Computed values

Q: What does r2SCAN meta-GGA give for orthorhombic ordered Hf0.5Zr0.5In (Cmmm, #65)?
A: The interband ε2 (3 eV) is 16 and the interband ε2 (5 eV) is 12.

Q: What does HSE06 hybrid DFT give for trigonal CsCaUBr6 (P-31c, #163)?
A: The calculated least direct gap is 3.33 eV.

Q: What does r2SCAN+U give for monoclinic Ti2TaO6 (C2/m, #12)?
A: The calculated band gap is 0.79 eV.

Task: estimate the r2SCAN meta-GGA result for monoclinic IrZnSn4 (C2/m, #12).
Answer: states at the Fermi level per eV per atom of its element (Ir 5d) 0.64, states at the Fermi level per eV per atom of its element (Zn 3d) 0.009, states at the Fermi level per eV per atom of its element (Sn 5s) 0.14 and states at the Fermi level per eV per atom of its element (Sn 5p) 0.24